First-principles data

Formula, Space group, System, Method, Bulk modulus B0 [GPa], expt.
CdLaCuAsP, Cm, -, PET-OMAD-S (machine-learned potential), 63, -
SrAgIn, P-62m, -, r²SCAN, 43, -
Nb₄O₅ (niobium oxide), I4/m, -, MACE-MPA-0 (machine-learned potential), 194, -
Cr₂Hf₂C₃ (chromium hafnium carbide), R3m, -, PET-OMat-S (machine-learned potential), 198, -
ZnHg2S2Se, C2, -, PET-OMAD-S (machine-learned potential), 28, -
TaMoSSe₃, P3̄m1, under 8 GPa, HSE06+D3(BJ), 111, -
MgNiO2, Pmmm, -, PBEsol, 189, -
intermetallic PdZn, Pmmn, -, MACE-MPA-0 (machine-learned potential), 105, -
CaCu₄Sb₁₂ (calcium copper antimonide), Im3̄, -, PET-OMat-S (machine-learned potential), 59, -
intermetallic Sc₃Ag₂Hg, P4/mmm, -, PBEsol, 91, -
Rb₂GeBr₄, I4/mmm, -, r²SCAN, 18, -
Mo2Cu3, P4/nmm, -, PET-OMat-S (machine-learned potential), 176, -
intermetallic SrAuGa₆, P4/mmm, -, MACE-MPA-0 (machine-learned potential), 57, -
ReCu2Zn, P4/mmm, -, MACE-MPA-0 (machine-learned potential), 189, -
intermetallic Ni₂AgIn₄, R3̄m, -, MACE-MPA-0 (machine-learned potential), 62, -
RbAlSbH, P6₃mc, -, r²SCAN, 29, -
Hf₂TaWC₄ (hafnium tantalum tungsten carbide), C2/m, -, SevenNet-0 (machine-learned potential), 290, -
intermetallic Ba₂IrAuIn₄, Amm2, -, PET-OMat-S (machine-learned potential), 41, -
LaSnO₂Br, I4mm, -, r²SCAN, 30, -
RuCo₂IrRh₂Al₆, Fmm2, -, MACE-MPA-0 (machine-learned potential), 207, -
Ca2Pb4Se3S3, P2/m, -, PBEsol, 56, -
intermetallic TiAgNiGa, F4̄3m, -, PET-OMat-S (machine-learned potential), 135, -
Yb4Bi2O, I4/mmm, -, vdW-DF2, 46, -
Ag2AuIn4, C2/m, -, PET-OMat-S (machine-learned potential), 42, -
intermetallic WRhNi₂, P4/mmm, fixed TaRhNi₂ cell, PET-OMat-S (machine-learned potential), 223, -
GaP, Pa-3, -, PBEsol, 81, "GaP (zincblende, F-43m): bulk modulus = 88.7 GPa"
In2BiSbO8, Immm, -, r²SCAN, 172, -
spinel magnesium cobaltite, -, -, PBEsol, 213, -
CsMoBr₆ (cesium molybdenum bromide), R3̄m, -, MACE-MPA-0 (machine-learned potential), 8, -
Ba₃CaSn₂O₈ (barium calcium tin oxide), P3̄m1, -, rigid-ion Morse (force field), 62, -
NbRu2Zn, Fm-3m, -, PBEsol, 243, -
NiReS₄ (nickel rhenium sulfide), Cmmm, -, PET-OMat-S (machine-learned potential), 109, -